Calculated properties

DFT (r2SCAN) predicts that KSnF3 in Pnma has a D$_{calc}$ of 3.74 g/cc, a ΔE vs. competing phases of 48 meV per atom and an E$_{coh}$ per atom of 4.01 eV atom⁻¹. DFT (r2SCAN) gives AlBO3 in P21/c a D$_{calc}$ of 3.69 g/cc, a ΔE vs. competing phases of 42 meV per atom and an E$_{coh}$ per atom of 6.58 eV atom⁻¹. DFT (r2SCAN) gives Cs1 I1 O3 in R3m, rhombohedral a D$_{calc}$ of 4.96 g/cc, a ΔE vs. competing phases of -84 meV per atom and an E$_{coh}$ per atom of 3.11 eV atom⁻¹. Experiment gives Cs1 I1 O3 (phase not stated) a density of 4.934 g/cm³ (293 K). r²SCAN+rVV10 gives Ca2CdBi2 in Pm a D$_{calc}$ of 6.61 g/cc, a ΔE vs. competing phases of 16 meV per atom and an E$_{coh}$ per atom of 2.96 eV atom⁻¹. DFT (r2SCAN) gives Ba1 O1 Tl2 in P4/nmm, tetragonal a D$_{calc}$ of 9.02 g/cc, a ΔE vs. competing phases of 42 meV per atom, an E$_{coh}$ per atom of 3.59 eV atom⁻¹ and a DOS(E$_F$) of 0.20 per eV per atom. DFT (r2SCAN) gives Hf2CPo in P63/mmc a D$_{calc}$ of 13.03 g/cc, a ΔE vs. competing phases of 136 meV per atom, an E$_{coh}$ per atom of 6.32 eV atom⁻¹ and a DOS(E$_F$) of 0.22 per eV per atom. DFT (r2SCAN) predicts that Bi1 O3 Zn1 in R3, rhombohedral has a D$_{calc}$ of 8.44 g/cc, a ΔE vs. competing phases of 116 meV per atom and an E$_{coh}$ per atom of 3.65 eV atom⁻¹. DFT (r2SCAN) predicts that Cd1 Cs8 In10 in P4/nnc, tetragonal has a D$_{calc}$ of 4.23 g/cc and an E$_{coh}$ per atom of 1.86 eV atom⁻¹. DFT (r2SCAN) predicts that B2 Ca1 Hf1 O6 in R-3, rhombohedral has a D$_{calc}$ of 4.98 g/cc, a ΔE vs. competing phases of -4 meV per atom and an E$_{coh}$ per atom of 6.97 eV atom⁻¹. r²SCAN+U predicts that orthorhombic WO$_2$ has a D$_{calc}$ of 10.94 g/cc. Measurements on WO2 (δ, P21/c) find a density of 10.82 g/cm³ (theoretical (X-ray) density). DFT (r2SCAN) gives Ba2ZrTeO6 in Fm-3m a D$_{calc}$ of 6.32 g/cc, a ΔE vs. competing phases of 151 meV per atom and an E$_{coh}$ per atom of 5.60 eV atom⁻¹. DFT (r2SCAN) predicts that Li4 N2 Ni1 in Pmm2, orthorhombic has a D$_{calc}$ of 2.38 g/cc, a ΔE vs. competing phases of 181 meV per atom, an E$_{coh}$ per atom of 3.18 eV atom⁻¹ and a DOS(E$_F$) of 0.23 per eV per atom. DFT (r2SCAN) gives MoRu3BeSi2 in Pnma a D$_{calc}$ of 8.78 g/cc, an E$_{coh}$ per atom of 5.80 eV atom⁻¹ and a DOS(E$_F$) of 0.523 per eV per atom. rev-vdW-DF2 gives Bi2 Ca1 in Cmcm, orthorhombic a D$_{calc}$ of 8.29 g/cc, a ΔE vs. competing phases of -28 meV per atom and a DOS(E$_F$) of 0.33 per eV per atom. DFT (r2SCAN) gives Au4Cd3Zn in Cmmm a D$_{calc}$ of 13.72 g/cc, a ΔE vs. competing phases of -2 meV per atom, an E$_{coh}$ per atom of 2.52 eV atom⁻¹ and a DOS(E$_F$) of 0.24 per eV per atom. r²SCAN+U predicts that Au2 Fe1 O4 Rh1 in P2/m, monoclinic has a D$_{calc}$ of 10.19 g/cc and a ΔE vs. competing phases of 36 meV per atom.